When As$_{4}$Te$_{3}$S$_{3}$ in P2$_{1}$, #4 is calculated with DD-r²SCANH with spin-orbit coupling, the DD-r2SCANH minimum direct gap minus fundamental gap is 0.11 eV.
When Cs$_{2}$SrO$_{2}$ in Ibam, #72 is calculated with DD-r²SCANH with spin-orbit coupling, the DD-r2SCANH minimum direct gap minus fundamental gap is 0.00 eV.
We ran DD-r²SCANH with spin-orbit coupling on K$_{2}$SnAs$_{2}$ in Ibam, #72 and found that its DD-r2SCANH minimum direct gap minus fundamental gap is 0.05 eV.
We ran DD-r²SCANH with spin-orbit coupling on CsLaO$_{2}$ in P6$_{3}$/mmc, #194 and found that its DD-r2SCANH minimum direct gap minus fundamental gap is 0.00 eV.
When BaCeO3 in Imma is calculated with DD-r²SCANH with spin-orbit coupling, the DD-r2SCANH minimum direct gap minus fundamental gap is 0.00 eV.
When Cs$_{2}$Sb$_{2}$B$_{2}$O$_{7}$ in P-3m1, #164 is calculated with DD-r²SCANH with spin-orbit coupling, the DD-r2SCANH minimum direct gap minus fundamental gap is 0.31 eV.
We ran DD-r²SCANH with spin-orbit coupling on Tl$_{2}$MoO$_{4}$ in C2, #5 and found that its DD-r2SCANH minimum direct gap minus fundamental gap is 0.22 eV.
We ran DD-r²SCANH with spin-orbit coupling on LaSI in Pbca, #61 and found that its DD-r2SCANH minimum direct gap minus fundamental gap is 0.00 eV.
We ran DD-r²SCANH with spin-orbit coupling on Tl$_{2}$SnP$_{2}$S$_{6}$ in P-3, #147 and found that its DD-r2SCANH minimum direct gap minus fundamental gap is 0.20 eV.
When Cu$_{2}$ZnCl$_{4}$ in I-42m, #121 is calculated with DD-r²SCANH with spin-orbit coupling, the DD-r2SCANH minimum direct gap minus fundamental gap is 0.00 eV.
We ran DD-r²SCANH with spin-orbit coupling on NaCu$_{2}$NbS$_{4}$ in Ama2, #40 and found that its DD-r2SCANH minimum direct gap minus fundamental gap is 0.05 eV.
We ran DD-r²SCANH with spin-orbit coupling on PtP$_{2}$H$_{2}$ in Pbca, #61 and found that its DD-r2SCANH minimum direct gap minus fundamental gap is 0.00 eV.